DFT results

MoRh (space group R-3m); r2SCAN meta-GGA; computed electronic band gap 0.00 eV; vs measured: MoRh (phase not stated): band gap 0 eV (a metal, no gap)
BeZnS2 (space group P-4m2), under biaxial strain of +3% in the (001) plane; GGA-PBEsol; lowest zone-center optical phonon frequency (negative if imaginary) 147.2 1/cm
CaCd2C3N6 (space group C2/m); GGA-PBEsol (remark: doubtful: it relaxed to a cell whose proportions differ from the given one's by over 8%); computed electronic band gap 2.63 eV
BaSrLa2Zn4Si4 (space group C2/m); GGA-PBEsol; B_0 65 GPa